Compound	Symmetry	System	Theory	Computed minimum direct band gap [eV]
rhombohedral HfLa2MgO6	R-3	-	HISS	7.143
orthorhombic HfSH2	Pmn2_1	fixed HfSeH2 cell	r2SCAN	0.545